## TaNi6In (space group P4/mmm)
r2SCAN+rVV10 results
magnetic moment: 0.00 μB per atom